DFT results

diamond (Fd-3m) with As on 3.12% of the C sites (5.5×10²¹ cm⁻³), periodic array of neutral dopants, at the undoped r2SCAN lattice, no spin-orbit coupling by TASK on r²SCAN geometries (remark: the same calculation in HSE06 missed its lab check; the Fermi level is uncertain) -> Fermi energy EF above the valence-band maximum (VBM) 4.583 eV